Simulation summary

According to r²SCAN with HSE06 band edges, ruthenium substituting for gallium in ordered Ga0.25Al0.75P in P-43m (alloy with ordered site occupancies, growth conditions best suited to forming the defect, μ_Ru − μ_Ru(elemental) = -0.7 eV, μ_Ga − μ_Ga(elemental) = -0.37 eV) (remark: not checked against measurements) has a formation energy with Fermi level at valence band top (charge +2) of 1.85 eV, a formation energy with Fermi level at valence band top (charge +1) of 1.51 eV, a formation energy with Fermi level at valence band top (charge 0) of 2.64 eV, a formation energy with Fermi level at valence band top (charge -1) of 4.45 eV, a formation energy with Fermi level at valence band top (charge -2) of 6.69 eV and a formation energy with Fermi level in mid gap of 2.64 eV.

At the r²SCAN with HSE06 band edges level, cobalt substituting for aluminum in ordered Ga0.75Al0.25P in P-43m (alloy with ordered site occupancies, growth conditions best suited to forming the defect, μ_Co − μ_Co(elemental) = -0.38 eV, μ_Al − μ_Al(elemental) = -0.83 eV) (remark: not checked against measurements) shows a formation energy with Fermi level at valence band top (charge +2) of 1.57 eV, a formation energy with Fermi level at valence band top (charge +1) of 1.43 eV, a formation energy with Fermi level at valence band top (charge 0) of 1.71 eV, a formation energy with Fermi level at valence band top (charge -1) of 2.33 eV, a formation energy with Fermi level at valence band top (charge -2) of 4.47 eV and a formation energy with Fermi level in mid gap of 1.19 eV.